First-principles data

GGA-PBE run on cubic strontium hafnate [Pm-3m, No. 221] finished: energy per atom referenced to the I4/mcm structure = 30.72 meV atom⁻¹
rSCAN run on InS (indium monosulfide) [P6_3mc, No. 186] (remark: doubtful: it includes the strain energy of another functional's geometry) finished: energy per atom referenced to the I4/mcm structure = 173.5 meV atom⁻¹
GGA-PBEsol run on cubic perovskite lanthanum scandate [Pm-3m, No. 221] finished: energy per atom referenced to the I4/mcm structure = 150.2 meV atom⁻¹
MACE-MPA-0 (machine-learned potential) run on rhombohedral LAO finished: energy per atom referenced to the I4/mcm structure = -1.00 meV atom⁻¹
r2SCAN+rVV10 run on YAH (yttrium orthoaluminate) (remark: doubtful: it includes the strain energy of another functional's geometry) finished: energy per atom referenced to the I4/mcm structure = 87.56 meV atom⁻¹
DFT-LDA run on TlAlF4 (thallium tetrafluoroaluminate) [P4/mmm, No. 123] finished: energy per atom referenced to the I4/mcm structure = 8.48 meV atom⁻¹
LDA (VWN) run on TlSe (thallium monoselenide) [Pm-3m, No. 221] (remark: doubtful: it includes the strain energy of another functional's geometry) finished: energy per atom referenced to the I4/mcm structure = 136.9 meV atom⁻¹
DFT-LDA run on CsCl-type InSe [Pm-3m] (remark: doubtful: it includes the strain energy of another functional's geometry) finished: energy per atom referenced to the I4/mcm structure = 191.4 meV atom⁻¹
PBE+D3(BJ) run on fluorite-type Al2Cu (remark: doubtful: it includes the strain energy of another functional's geometry) finished: energy per atom referenced to the I4/mcm structure = 7.70 meV atom⁻¹
GGA-PBEsol run on cubic cesium lead tribromide [Pm-3m, No. 221] (remark: doubtful: it includes the strain energy of another functional's geometry) finished: energy per atom referenced to the I4/mcm structure = 22.57 meV atom⁻¹
MS2 run on cubic SRO (remark: doubtful: it includes the strain energy of another functional's geometry) finished: energy per atom referenced to the I4/mcm structure = 15.96 meV atom⁻¹
GGA-PBEsol run on SrTaNO2 [Pmm2, No. 25] finished: energy per atom referenced to the I4/mcm structure = 23.06 meV atom⁻¹